At the DFT (r2SCAN) level, Al2V2O7 [P-1] (without spin polarization) shows a volume per atom of 9.2 Å^3/atom.
According to DFT (r2SCAN), Co2NiAl4 [I4/mmm] has a ΔEf of -0.46 eV/atom.